[MS-PBEl] MnGa (space group Pm3̄m, #221): density of electronic states g(E) within roughly 0.2 eV on either side of the Fermi level = 0.616 states/eV per atom, average electron speed at the Fermi level = 4.525 10⁵ m/s, spin polarization around the Fermi energy = -54.16 %, largest local spin magnetic moment μ_spin = 3.341 μ_B
[PBEsol] Cs2RbRhF6 (space group R-3), +0.75% shear strain between [11-20] and [0001]: computed smallest direct gap = 2.136 eV
[MACE-MPA-0 (machine-learned potential)] In6N2P3As (space group P3m1): stiffness matrix element C44 = 21.30 GPa, ν (Hill average) = 0.333, empirical-model Hv = 3.896 GPa, polycrystalline longitudinal sound velocity = 4.415 km s⁻¹, transverse acoustic velocity vT in polycrystalline form = 2.209 km s⁻¹, θD from elastic constants = 258.8 K
[HSE06] WN (space group Pnma): computed electronic band gap = 0.00 eV
[LAK] Pb₂AlNbO₆ (space group Fm3̄m, #225): cell volume per atom = 12.5 Å³/atom
[HLE17] MgHfO₃ (magnesium hafnate) (space group R3̄, #148) (remark: doubtful): harmonic average of the effective mass of holes over crystal directions = 2.573 mₑ
[MACE-MPA-0 (machine-learned potential)] TaRhP (space group P6̄2m, #189): cell volume per atom = 14.3 Å³/atom
[HSE06] LiInSSe (space group I2₁2₁2₁, #24), uniaxial strain ∥ [100]: +3%, transverse dimensions constant: computed electronic band gap = 2.84 eV
[r2SCAN] SrCaS2 (space group R-3m): conduction-band effective mass = 0.42 mₑ
[M11] TiSn₃S₅Se₃ (space group P3m1, #156): computed electronic band gap = 4.89 eV
[HSE06] ZnGa₂SiAs₄ (space group I4̄2m, #121): unit-cell parameter a = 5.658 Å, lattice constant c = 11.15 Å, density = 4.956 g/cc, mean nearest-neighbour distance = 2.403 Å, average distance between As and its 4 nearest neighbours = 2.439 Å
[HSEsol+SOC] V₆SnSb (space group Pm3̄, #200): density of electronic states g(E) within roughly 0.2 eV on either side of the Fermi level = 0.469 states/eV per atom
[HSE06] RhPS (space group P2₁3, #198), lattice fixed to that of RhPSe: computed smallest direct gap = 2.285 eV
[PET-OMat-S (machine-learned potential)] In₂AlP₂As (space group P3m1, #156), biaxial ε∥ = +0.5%, (0001) plane: cell volume per atom = 25.6 Å³/atom
[r²SCAN+D3(BJ)-ATM] CaBi₂SnO₆ (space group R3, #146), under uniaxial strain of +0.5% in the [112̄0] direction: computed electronic band gap = 3.48 eV
[r²SCAN+D3(BJ)] ordered In₀.₇₅Ga₀.₂₅Se (space group R3m, #160), under uniaxial strain of -1.6% in the [112̄0] direction: average strain perpendicular to the loading direction = 0.413 %